formula & space group & case & method & formation enthalpy [eV] \\
\hline
Sc2TiGa9 & P4/mmm & neutral Ti-on-Ga antisite (site 3 of 4), 24-atom cell, from the pure elements & DFT-r2SCAN & 0.32 \\